Calculated properties

Q: What does PBEsol on HSE06 geometries give for Sc replacing Ga adjacent to a N vacancy defect in wurtzite gallium mononitride in P6_3mc (charge -1, spin 1, about Cs symmetry, nucleus: Ga with 4 N at 1.94 to 1.95 Å, 5.08 Å from the atom with the most spin) (remark: the ground state is unsure; the sign means little, as η is near 1)?
A: The nuclear quadrupole coupling constant (NQCC) of gallium-69 is -1.80 MHz.